First-principles data

| Formula | System | Theory | Remark | Quadrupole coupling C_Q of ¹⁷O [MHz] |
|---|---|---|---|---|
| amorphous In-Ga-Zn oxide (In:Ga:Zn = 2:1:3) | O atom (bonded to 4 Zn at 1.93 to 2.06 Å), defect-free, quenched sample 5 | HSE06 on r2SCAN geometries | such values missed their lab check; a learned potential made the glass | 1.69 |